Within r2SCAN meta-GGA, Ba2AgGa4Sn3 (P-4m2) is found to have an electric field gradient (EFG) V$_{zz}$ at barium nuclei of -2.44 ×10²¹ V/m², an electric field gradient asymmetry η at the barium nucleus of 0.32, a magnitude of e²qQ/h at the Ba site of 13.9 MHz, a maximum barium nuclear quadrupole resonance (NQR) frequency of 7.08 MHz, an electric field gradient (EFG) V$_{zz}$ at silver nuclei of -4.74 ×10²¹ V/m² and an electric field gradient asymmetry η at the silver nucleus of 0.00.
BaLaAgTeSe$_2$ (Cmcm) was studied in r2SCAN+rVV10, where its electric field gradient (EFG) V$_{zz}$ at selenium nuclei equals 12.4 ×10²¹ V/m² and its electric field gradient asymmetry η at the selenium nucleus equals 0.12.
Within r2SCAN meta-GGA, SrYMg$_2$ (P4/mmm) is found to have an electric field gradient (EFG) V$_{zz}$ at magnesium nuclei of 0.00 ×10²¹ V/m².
BaNi$_2$Ge$_2$ (Pnma) was studied in r2SCAN meta-GGA, where its electric field gradient (EFG) V$_{zz}$ at barium nuclei equals -11.9 ×10²¹ V/m², its electric field gradient asymmetry η at the barium nucleus equals 0.98, its magnitude of e²qQ/h at the Ba site equals 67.9 MHz, its maximum barium nuclear quadrupole resonance (NQR) frequency equals 39.0 MHz, its electric field gradient (EFG) V$_{zz}$ at nickel nuclei equals 2.53 ×10²¹ V/m² and its electric field gradient asymmetry η at the nickel nucleus equals 0.87.
Within r2SCAN meta-GGA, Ra$_2$AgScO$_4$ (P4/mmm) is found to have an electric field gradient (EFG) V$_{zz}$ at silver nuclei of -25.8 ×10²¹ V/m², an electric field gradient asymmetry η at the silver nucleus of 0.00, an electric field gradient (EFG) V$_{zz}$ at radium nuclei of 35.3 ×10²¹ V/m², an electric field gradient asymmetry η at the radium nucleus of 0.00, an electric field gradient (EFG) V$_{zz}$ at scandium nuclei of 5.17 ×10²¹ V/m² and an electric field gradient asymmetry η at the scandium nucleus of 0.00.
Within r2SCAN+U, BaYCuCoO$_5$ (P4/nmm) is found to have an electric field gradient (EFG) V$_{zz}$ at barium nuclei of 6.60 ×10²¹ V/m², an electric field gradient asymmetry η at the barium nucleus of 0.00, a magnitude of e²qQ/h at the Ba site of 37.7 MHz, a maximum barium nuclear quadrupole resonance (NQR) frequency of 18.8 MHz, an electric field gradient (EFG) V$_{zz}$ at yttrium nuclei of -1.49 ×10²¹ V/m² and an electric field gradient asymmetry η at the yttrium nucleus of 0.00.
Ra$_2$MnTaO$_6$ (I4/mmm) was studied in r2SCAN+U, where its electric field gradient (EFG) V$_{zz}$ at tantalum nuclei equals -28.9 ×10²¹ V/m², its electric field gradient asymmetry η at the tantalum nucleus equals 0.00, its magnitude of e²qQ/h at the Ta site equals 2217 MHz and its maximum tantalum nuclear quadrupole resonance (NQR) frequency equals 475 MHz.
Within r2SCAN+rVV10, C$_{11}$H$_{11}$F$_3$N$_2$O$_4$S (P-1) is found to have an electric field gradient (EFG) V$_{zz}$ at sulfur nuclei of 1.96 ×10²¹ V/m², an electric field gradient asymmetry η at the sulfur nucleus of 0.52, a magnitude of e²qQ/h at the S site of 3.29 MHz and a maximum sulfur nuclear quadrupole resonance (NQR) frequency of 1.72 MHz.
Within r2SCAN meta-GGA, ZrNbNiP (P2$_1$/m) is found to have an electric field gradient (EFG) V$_{zz}$ at phosphorus nuclei of -0.53 ×10²¹ V/m² and an electric field gradient asymmetry η at the phosphorus nucleus of 0.48.
VCo$_2$Ni$_8$ (C2/m) was studied in r2SCAN meta-GGA, where its electric field gradient (EFG) V$_{zz}$ at vanadium nuclei equals -0.53 ×10²¹ V/m², its electric field gradient asymmetry η at the vanadium nucleus equals 0.72, its magnitude of e²qQ/h at the V site equals 0.661 MHz, its maximum vanadium nuclear quadrupole resonance (NQR) frequency equals 0.134 MHz, its electric field gradient (EFG) V$_{zz}$ at cobalt nuclei equals -2.58 ×10²¹ V/m² and its electric field gradient asymmetry η at the cobalt nucleus equals 0.72.
K2NaBiBr6 (P21/c) was studied in r2SCAN+rVV10, where its electric field gradient (EFG) V$_{zz}$ at potassium nuclei equals -0.73 ×10²¹ V/m², its electric field gradient asymmetry η at the potassium nucleus equals 0.56, its magnitude of e²qQ/h at the K site equals 1.06 MHz, its maximum potassium nuclear quadrupole resonance (NQR) frequency equals 0.559 MHz, its electric field gradient (EFG) V$_{zz}$ at sodium nuclei equals 0.194 ×10²¹ V/m² and its electric field gradient asymmetry η at the sodium nucleus equals 0.66.
ordered Ba$_{0.5}$Sr$_{1.5}$NpN$_3$ (C2/m) was studied in r2SCAN meta-GGA, where its electric field gradient (EFG) V$_{zz}$ at barium nuclei equals -33.9 ×10²¹ V/m², its electric field gradient asymmetry η at the barium nucleus equals 0.31, its magnitude of e²qQ/h at the Ba site equals 194 MHz and its maximum barium nuclear quadrupole resonance (NQR) frequency equals 98.3 MHz.
Sr$_4$BiO$_7$ (P2$_1$) was studied in r2SCAN meta-GGA, where its electric field gradient (EFG) V$_{zz}$ at bismuth nuclei equals -12.6 ×10²¹ V/m², its electric field gradient asymmetry η at the bismuth nucleus equals 0.75, its magnitude of e²qQ/h at the Bi site equals 128 MHz and its maximum bismuth nuclear quadrupole resonance (NQR) frequency equals 20.4 MHz.
Within r2SCAN meta-GGA, Sr2CaMoO6 (Fm-3m) is found to have an electric field gradient (EFG) V$_{zz}$ at strontium nuclei of 0.00 ×10²¹ V/m², an electric field gradient (EFG) V$_{zz}$ at calcium nuclei of 0.00 ×10²¹ V/m², an electric field gradient (EFG) V$_{zz}$ at molybdenum nuclei of 0.00 ×10²¹ V/m², an electric field gradient (EFG) V$_{zz}$ at oxygen nuclei of -1.45 ×10²¹ V/m², an electric field gradient asymmetry η at the oxygen nucleus of 0.00 and a magnitude of e²qQ/h at the O site of 0.896 MHz.
GdLuCu$_2$O$_2$S$_2$ (P4mm) was studied in r2SCAN meta-GGA, where its electric field gradient (EFG) V$_{zz}$ at gadolinium nuclei equals 9.47 ×10²¹ V/m², its electric field gradient asymmetry η at the gadolinium nucleus equals 0.00, its magnitude of e²qQ/h at the Gd site equals 291 MHz, its maximum gadolinium nuclear quadrupole resonance (NQR) frequency equals 145 MHz, its electric field gradient (EFG) V$_{zz}$ at lutetium nuclei equals 21.8 ×10²¹ V/m² and its electric field gradient asymmetry η at the lutetium nucleus equals 0.00.
Mg14ZnCoO16 (P4/mmm) was studied in r2SCAN+U, where its electric field gradient (EFG) V$_{zz}$ at zinc nuclei equals -0.26 ×10²¹ V/m², its electric field gradient asymmetry η at the zinc nucleus equals 0.02, its magnitude of e²qQ/h at the Zn site equals 0.767 MHz, its maximum zinc nuclear quadrupole resonance (NQR) frequency equals 0.230 MHz, its electric field gradient (EFG) V$_{zz}$ at cobalt nuclei equals 10.7 ×10²¹ V/m² and its electric field gradient asymmetry η at the cobalt nucleus equals 0.10.